Computed values

A (110) slab of orthorhombic Ba₂PN₃ (Cmcm, orthorhombic) (16.4 Å film) was studied in vdW-DF-cx, where its ionization energy equals 2.51 eV. A (11-20) film of PtY₂As₂ (about 8 Å thick (on the ordered crystal's own axes), with Ni for the outermost Pt) was studied in PBEsol, where its ionization energy equals 3.43 eV.